Simulation summary

m-HfO₂, Pb replacing Hf (Pb_Hf), in its lowest form at each charge by HSE06 (remark: not checked against measurements) => lowest principal value of the elastic dipole (positive if it expands the crystal) (charge 0) 4.3 eV, middle principal value of the elastic dipole (positive if it expands the crystal) (charge 0) 5.8 eV, highest principal value of the elastic dipole (positive if it expands the crystal) (charge 0) 7.4 eV
4H-CSi, O replacing C (O_C), in its lowest form at each charge by DD-r2SCAN (remark: not checked against measurements) => lowest principal value of the elastic dipole (positive if it expands the crystal) (charge +2, Fermi level at the valence band top) -8.5 eV, middle principal value of the elastic dipole (positive if it expands the crystal) (charge +2, Fermi level at the valence band top) 0.8 eV, highest principal value of the elastic dipole (positive if it expands the crystal) (charge +2, Fermi level at the valence band top) 0.8 eV
bixbyite In2O3 (space group Ia-3), Cr on In's site, in its lowest form at each charge by DD-r2SCAN (remark: the supercell may bias an open shell's anisotropy; not checked against measurements) => lowest principal value of the elastic dipole (positive if it expands the crystal) (charge +1, Fermi level at the valence band top) -11.9 eV, middle principal value of the elastic dipole (positive if it expands the crystal) (charge +1, Fermi level at the valence band top) -11.6 eV, highest principal value of the elastic dipole (positive if it expands the crystal) (charge +1, Fermi level at the valence band top) -10.9 eV
alpha-Al₂O₃ (space group R3̄c), H–Mg complex (Hᵢ–Mg_Al), in its lowest form at each charge by r2SCAN (remark: the supercell may bias an open shell's anisotropy; not checked against measurements) => lowest principal value of the elastic dipole (positive if it expands the crystal) (charge +2, Fermi level at the valence band top) 9.3 eV, middle principal value of the elastic dipole (positive if it expands the crystal) (charge +2, Fermi level at the valence band top) 11.7 eV, highest principal value of the elastic dipole (positive if it expands the crystal) (charge +2, Fermi level at the valence band top) 24.6 eV
diamond cubic Si (space group Fd-3m), C on Si's site next to In on Si's site, in its lowest form at each charge by HSE06 => lowest principal value of the elastic dipole (positive if it expands the crystal) (charge 0) -13.1 eV, middle principal value of the elastic dipole (positive if it expands the crystal) (charge 0) -6.6 eV, highest principal value of the elastic dipole (positive if it expands the crystal) (charge 0) -2.9 eV
CuAu-I ordered As₂GaIn (space group P4̄m2), Li in an interstitial position (Liᵢ), an ordered alloy, in the lowest form on its migration path by HSE06 (remark: a rival form or path lies close; not checked against measurements) => lowest principal value of the elastic dipole (positive if it expands the crystal) (charge +1, Fermi level at the valence band top) 2.5 eV, middle principal value of the elastic dipole (positive if it expands the crystal) (charge +1, Fermi level at the valence band top) 4.6 eV, highest principal value of the elastic dipole (positive if it expands the crystal) (charge +1, Fermi level at the valence band top) 4.6 eV
HfO₄Zr (space group Pc), C replacing O (C_O), an ordered alloy, in its lowest form at each charge by DD-r2SCAN (remark: not checked against measurements) => lowest principal value of the elastic dipole (positive if it expands the crystal) (charge -2, Fermi level at the valence band top) 5.0 eV, middle principal value of the elastic dipole (positive if it expands the crystal) (charge -2, Fermi level at the valence band top) 15.3 eV, highest principal value of the elastic dipole (positive if it expands the crystal) (charge -2, Fermi level at the valence band top) 16.6 eV
monoclinic ZrO2 (space group P21/c), Pb on Zr's site, in its lowest form at each charge by HSE06 (remark: not checked against measurements) => lowest principal value of the elastic dipole (positive if it expands the crystal) (charge -2, Fermi level at the valence band top) 13.4 eV, middle principal value of the elastic dipole (positive if it expands the crystal) (charge -2, Fermi level at the valence band top) 21.1 eV, highest principal value of the elastic dipole (positive if it expands the crystal) (charge -2, Fermi level at the valence band top) 28.0 eV
C (space group Fd-3m), interstitial N, in its lowest form at each charge by DD-r2SCAN => lowest principal value of the elastic dipole (positive if it expands the crystal) (charge 0) 11.8 eV, middle principal value of the elastic dipole (positive if it expands the crystal) (charge 0) 13.8 eV, highest principal value of the elastic dipole (positive if it expands the crystal) (charge 0) 61.1 eV
wurtzite AlN (space group P63mc), C on N's site, in its lowest form at each charge by DD-r2SCAN (remark: not checked against measurements) => lowest principal value of the elastic dipole (positive if it expands the crystal) (charge -1, Fermi level at the valence band top) -0.6 eV, middle principal value of the elastic dipole (positive if it expands the crystal) (charge -1, Fermi level at the valence band top) 10.2 eV, highest principal value of the elastic dipole (positive if it expands the crystal) (charge -1, Fermi level at the valence band top) 10.2 eV
β-Ga₂O₃, vacancy–F complex (Va_O–F_O), in its lowest form at each charge by DD-r2SCAN (remark: not checked against measurements) => lowest principal value of the elastic dipole (positive if it expands the crystal) (charge +1, Fermi level at the valence band top) -10.2 eV, middle principal value of the elastic dipole (positive if it expands the crystal) (charge +1, Fermi level at the valence band top) -0.5 eV, highest principal value of the elastic dipole (positive if it expands the crystal) (charge +1, Fermi level at the valence band top) 2.1 eV
α-quartz O₂Si (space group P3₂21), vacancy–As complex (Va_O–As_Si), in its lowest form at each charge by DD-r2SCAN (remark: the supercell may bias an open shell's anisotropy; not checked against measurements) => lowest principal value of the elastic dipole (positive if it expands the crystal) (charge 0) -2.5 eV, middle principal value of the elastic dipole (positive if it expands the crystal) (charge 0) -1.4 eV, highest principal value of the elastic dipole (positive if it expands the crystal) (charge 0) 3.0 eV
zinc-blende GeSi (space group F4̄3m), Pt replacing Si (Pt_Si), an ordered alloy, in its lowest form at each charge by HSE06 (remark: the spin is unsure; not checked against measurements) => lowest principal value of the elastic dipole (positive if it expands the crystal) (charge -1, Fermi level at the valence band top) -6.3 eV, middle principal value of the elastic dipole (positive if it expands the crystal) (charge -1, Fermi level at the valence band top) -0.5 eV, highest principal value of the elastic dipole (positive if it expands the crystal) (charge -1, Fermi level at the valence band top) 8.7 eV
Si2N2O (space group Cmc21), interstitial Ru, in the lowest form on its migration path by HSE06 (remark: a rival form or path lies close; the supercell may bias an open shell's anisotropy; not checked against measurements) => lowest principal value of the elastic dipole (positive if it expands the crystal) (charge +1, Fermi level at the valence band top) -1.1 eV, middle principal value of the elastic dipole (positive if it expands the crystal) (charge +1, Fermi level at the valence band top) -0.6 eV, highest principal value of the elastic dipole (positive if it expands the crystal) (charge +1, Fermi level at the valence band top) 1.0 eV
Ru, substitutional Sb impurity (Sb_Ru) by r2SCAN (remark: the same calculation in PBEsol missed its lab check) => lowest principal value of the elastic dipole (positive if it expands the crystal) 10.8 eV, middle principal value of the elastic dipole (positive if it expands the crystal) 10.8 eV, highest principal value of the elastic dipole (positive if it expands the crystal) 16.0 eV
wurtzite GaN (space group P63mc), Rh on Ga's site, in its lowest form at each charge by r2SCAN (remark: not checked against measurements) => lowest principal value of the elastic dipole (positive if it expands the crystal) (charge +1, Fermi level at the valence band top) -0.6 eV, middle principal value of the elastic dipole (positive if it expands the crystal) (charge +1, Fermi level at the valence band top) 3.8 eV, highest principal value of the elastic dipole (positive if it expands the crystal) (charge +1, Fermi level at the valence band top) 10.2 eV